{"compound": "intermetallic YScZnIn", "space_group": "F-43m, no. 216", "method": "r²SCAN+rVV10", "heat of formation [eV atom⁻¹]": -0.49}